{"compound": "Zr5Co2Pd13", "space_group": "P4/m", "method": "r²SCAN", "B0 [GPa]": 182}